Calculated properties

1. CdZn<sub>3</sub>S<sub>2</sub>Te<sub>2</sub> (Cmm2), ordered variant in P2: Stillinger-Weber (force field) total energy with respect to the Cmm2-ordered phase 0.007 meV/atom